Simulation summary

A (110)-oriented surface of quaternary Heusler MnFeCoSi was studied in r2SCAN meta-GGA, where its E<sub>surf</sub> equals 2.23 J/m^2. Within r2SCAN+rVV10, the (210) surface of CsIBr2 in Pnma is found to have an E<sub>surf</sub> of 0.19 J/m^2. A (100)-oriented surface of beta-boron oxide in Cmc2<sub>1</sub> was studied in r2SCAN+rVV10, where its E<sub>surf</sub> equals 1.07 J/m^2. Experimentally, B2O3 (phase not stated) has a mean surface energy of 0.096 J/m² (solid). The (110) surface of Sm3S4 in I-43d was studied in r2SCAN meta-GGA, where its E<sub>surf</sub> equals 0.83 J/m^2. A (331)-oriented surface of B1 beryllium oxide was studied in r2SCAN meta-GGA (remark: may be polar), where its E<sub>surf</sub> equals 2.06 J/m^2. A (011)-oriented surface of Bi2 O7 Sr2 in Imma was studied in r2SCAN meta-GGA (remark: may be polar), where its E<sub>surf</sub> equals 1.13 J/m^2. Within r2SCAN+U, a (111)-oriented surface of Cu1 Fe1 O5 Sr1 Y1 in P4/nmm is found to have an E<sub>surf</sub> of 1.06 J/m^2. Within r2SCAN meta-GGA, a (100)-oriented surface of NaCuSn<sub>2</sub>F<sub>10</sub>·2H<sub>2</sub>O in P1 is found to have an E<sub>surf</sub> of 0.16 J/m^2. The (11-20) surface of Nb2Fe in P-3m1 was studied in r2SCAN meta-GGA, where its E<sub>surf</sub> equals 2.31 J/m^2. Within r2SCAN+rVV10, a (11-21)-oriented surface of Ga1 Sb1 Sn2 in P3m1 is found to have an E<sub>surf</sub> of 0.70 J/m^2. Within r2SCAN+rVV10, the (011) surface of ThSe2 in Pnma is found to have an E<sub>surf</sub> of 0.72 J/m^2. Within r2SCAN+rVV10, a (211)-oriented surface of AsCl<sub>5</sub> (arsenic pentachloride) in P4/nmm (remark: perhaps lowered by a distortion) is found to have an E<sub>surf</sub> of 0.16 J/m^2. The (001) surface of Cu3NbS4 in I-4 was studied in r2SCAN meta-GGA (remark: may be polar), where its E<sub>surf</sub> equals 0.18 J/m^2. Within r2SCAN meta-GGA, a (10-10)-oriented surface of BaZnO<sub>2</sub> (barium zincate) in P3<sub>1</sub>21 is found to have an E<sub>surf</sub> of 0.98 J/m^2. Within r2SCAN+rVV10, the (-111) surface of AlSi5B23 in P1 (remark: may be polar) is found to have an E<sub>surf</sub> of 2.38 J/m^2. A (110)-oriented surface of Hf1 Pd6 V1 in Fm-3m was studied in r2SCAN meta-GGA, where its E<sub>surf</sub> equals 1.97 J/m^2. Within r2SCAN meta-GGA, a (101)-oriented surface of safflorite (cobalt diarsenide) in Pnnm (treated as non-magnetic) is found to have an E<sub>surf</sub> of 1.03 J/m^2. A (001)-oriented surface of Ge4 K3 Li1 in Pnma was studied in r2SCAN meta-GGA, where its E<sub>surf</sub> equals 0.34 J/m^2. Within r2SCAN meta-GGA, the (010) surface of Sr3Ca5Mn8O24 in Pmc21 is found to have an E<sub>surf</sub> of 1.31 J/m^2. A (121)-oriented surface of Ga1 Mn6 Nb6 Si4 Zn1 in Pmm2 was studied in r2SCAN meta-GGA, where its E<sub>surf</sub> equals 2.21 J/m^2. Within r2SCAN meta-GGA, a (11-20)-oriented surface of NiAs-type IrSn is found to have an E<sub>surf</sub> of 1.59 J/m^2. The (11-20) surface of Fr2SrCdAt6 in P-3m1 was studied in r2SCAN+rVV10, where its E<sub>surf</sub> equals 0.17 J/m^2. A (100)-oriented surface of Cl1 Mo1 O2 in Cm was studied in r2SCAN+rVV10, where its E<sub>surf</sub> equals 0.13 J/m^2. Within r2SCAN+rVV10, a (0001)-oriented surface of Bi1 Cu1 P2 Se6 in R-3 is found to have an E<sub>surf</sub> of 0.14 J/m^2.